Within PBEsol, CuAsTe2 (R-3m) is found to have a lowest optical phonon at the zone centre (negative if imaginary) of -53.00 cm⁻¹.